Calculated properties

HSE06 gives lead dioxide (No. 62) (remark: doubtful) a computed band gap of 0.58 eV. When PbO2 (β, P42/mnm) is measured, the optical gap is 1.7 eV.
PBEsol gives In2Ag3LiCl6 (No. 5) a hole mass (harmonic mean over directions) of 1.082 m_e and a highest zone-centre vibration of the computed cell of 294.6 cm⁻¹.
r²SCAN gives Pt2Hf2Sr (No. 139) a density of states within about 0.2 eV of the Fermi level of 0.555 states/eV per atom, a Drude plasma energy (mean over directions) of 3.381 eV, a Drude plasma energy (in the basal plane) of 3.538 eV, a Drude plasma energy (along c) of 3.040 eV, a resistivity times mean free path, ρλ (mean over directions) of 19.73 10⁻¹⁶ Ω m² and a resistivity times mean free path, ρλ (in the basal plane) of 18.34 10⁻¹⁶ Ω m².
vdW-DF2 predicts that Cd3Sn2ZnO6 (C2) (remark: doubtful) has a hole mass (harmonic mean over directions) of 0.949 m_e.
HSE06 predicts that Pt8Ti (No. 139) has a computed band gap of 0.00 eV.
r²SCAN gives BaLiAs (No. 187) a formation energy of -1.13 eV/atom.
HSE06 gives Cu3O (No. 162) (under 3 GPa) a volume of 10.8 Å³/atom.
r²SCAN gives Al5Si (P-62m) (remark: doubtful) a Drude plasma energy (along c) of 11.73 eV and a resistivity times mean free path, ρλ (along c) of 5.368 10⁻¹⁶ Ω m².
r²SCAN+SOC gives SrPdAuSi2 (I-4m2) a density of states within about 0.2 eV of the Fermi level of 0.416 states/eV per atom.
LDA+U gives ZnCd2HgSe4 (Cm) an energy of mixing from CdHgSe2 and ZnCdSe2 in the Cm structure of 9.152 meV/atom.
rVV10 predicts that Ca2SCl2 (No. 164) has a volume of 25.6 Å³/atom.
r²SCAN+rVV10 predicts that Zr4HfRu (P4/mmm) has a volume of 20.9 Å³/atom.